At the DFT (LDA) level, the (11-20) surface of Rb2YScS4 (P-3m1) (9.8 Å film) shows a calculated electronic band gap of 1.68 eV.

At the B1WC level, Pb4CdSeSTe3 (Cm, monoclinic) shows a calculated electronic band gap of 1.02 eV.